First-principles data

formula, case, theory, remark, segregation energy from a substitutional site in bulk Mo (negative if bound) [eV]
W at the Σ11 (332)[1-10] symmetric tilt grain boundary in bcc Mo, "substituting on the most compressed Mo site, one solute atom per 0.93 nm²", r²SCAN, this method missed its lab check, 0.05